Simulation summary

## Hg₂SO₃F₄ in P2₁/c
HSE06+D3 results
enthalpy of formation: -1.40 eV/atom

## Cd₅Hg₅GdLiTe₆Se₆ in P1
r2SCAN+rVV10 results
enthalpy of formation: -0.58 eV/atom

## Ca₃SiO₅ in P4/nmm
r2SCAN results
enthalpy of formation: -3.28 eV/atom
expt.: Ca3SiO5 (phase not stated): formation enthalpy = -688.1 kcal/mol (single crystal, 298 K)

## cubic Laves phase Ir₂La
r2SCAN results
enthalpy of formation: -0.79 eV/atom

## TiBaO₃ in P6₃/mmc
r2SCAN results
enthalpy of formation: -3.39 eV/atom
expt.: TiBaO3 (P4mm): formation enthalpy = -1659.8 kJ/mol (298 K)

## Sr₃As₄Te₄ in Pmn2₁
r2SCAN+rVV10 results
enthalpy of formation: -1.07 eV/atom

## Th₃CeO₈ in Pmmm
r2SCAN results
enthalpy of formation: -4.07 eV/atom

## PbPd₂Sm in Pmma
r2SCAN results
enthalpy of formation: -0.73 eV/atom

## Fe₁₄Si₄Te₅ in Cmmm
r2SCAN results
enthalpy of formation: 0.09 eV/atom

## (CH₄)₈(CS₂) in P1
r2SCAN+rVV10 results
enthalpy of formation: -0.22 eV/atom

## In₂AsTe in P3̄m1
r2SCAN+rVV10 results
enthalpy of formation: -0.37 eV/atom

## Be₂SbI in Pna2₁
r2SCAN results
enthalpy of formation: -0.03 eV/atom